Task: estimate the rVV10 result for CuMnBr6 (space group C2/m).
Answer: lattice parameter a 6.337 Å, lattice parameter b 10.99 Å and c 6.158 Å

Task: estimate the r2SCAN+SOC result for the Ca3PdAl3Ge2(10-10) surface (space group P-62m) (18.0 Å thick layer).
Answer: mean density of states in a window of roughly ±0.2 eV centred on EF 0.480 states/eV per atom

Task: estimate the PBEsol result for neutral aluminum on the silver site (next to 5 Ag, 5 Al and 2 Y) in YAg7Al5 (space group C2) (26-atom supercell, referenced to the pure elements).
Answer: formation energy E_f 0.27 eV

Task: estimate the r2SCAN+SOC result for neutral tellurium on the titanium site in Ti3Te (space group Pm-3n) (32-atom supercell, Ti-rich conditions).
Answer: formation energy E_f 2.10 eV

Q: What does r2SCAN+D3(BJ) give for a 2D form of PtV2S6 (space group C2/m) (2-layer-thick film)?
A: The theoretical band-gap energy is 0.00 eV.

Q: What does r2SCAN give for the Rb2Te5(110) surface (space group C2/m) (13.5 Å thick layer)?
A: The ionization potential (IP) is 3.80 eV.

Task: estimate the LDA result for a substitutional chromium impurity at the hafnium site in cubic Hf3N4 (on 1 of 12 sublattice sites) (remark: doubtful: it includes the strain energy of another functional's geometry).
Answer: substitutional energy 5.03 eV

Q: What does r2SCAN+SOC give for a substitutional cadmium impurity at the gallium site in LaAuGa2Al4 (space group P4/mmm) (on 1 of 8 sublattice sites)?
A: The substitutional energy is 0.63 eV.

Task: estimate the MS-PBEl result for La2Au4GaSi3 (space group P-4m2).
Answer: mean density of states in a window of roughly ±0.4 eV centred on EF 0.346 states/eV per atom

Task: estimate the SevenNet-0 (machine-learned potential) result for a neutral O vacancy in Ti6NO2 (space group P-31m) (27-atom cell, from the pure elements).
Answer: formation energy E_f 5.39 eV

Task: estimate the PBEsol+DMFT result for MnAl6 (space group Cmcm).
Answer: maximum long-time d-shell magnetic moment in the paramagnetic phase 0.245 μB and largest instantaneous d-shell magnetic moment 1.890 μB

Task: estimate the PET-OMat-S (machine-learned potential) result for Zr3PtPd2Zn3 (space group P-62m).
Answer: lowest zone-center optical phonon frequency (negative if imaginary) 83.32 cm^-1

Task: estimate the r2SCAN result for the Fe2Ir(001) surface (space group Cmcm) (10.1 Å thick layer) (remark: not the ground state; doubtful: it includes the strain energy of another functional's geometry).
Answer: E_surf 1.30 J m⁻²

Task: estimate the PBEsol result for ordered Cs0.5K0.5TlSe2 (space group I422).
Answer: harmonic mean of the directional hole effective masses 0.550 m_e, VRH shear modulus G 10.34 GPa, Hill-averaged Young's modulus 26.46 GPa, highest Γ-point phonon frequency of the simulation cell 190.1 cm^-1, energy of mixing ΔE_mix (reference states: KTlSe2 and CsTlSe2, both in space group I4/mcm) 11.45 meV/atom and VRH Poisson's ratio 0.280

Task: estimate the HSE06 result for Sb substituting for Cr (site 2 of 2) in RbCrCl3 (space group C2/c) (1 in 8) (remark: not the ground state).
Answer: theoretical max. energy gap near EF 2.020 eV, theoretical gap between the highest occupied and lowest unoccupied levels 2.020 eV, total spin moment per cell 29 μB and largest single-site spin moment (m_max) 3.603 μB

Q: What does SCAN+rVV10 give for a sheet of Sn2SSe3 (space group P-1) (2 layers)?
A: The conduction band minimum below the vacuum level is 5.39 eV.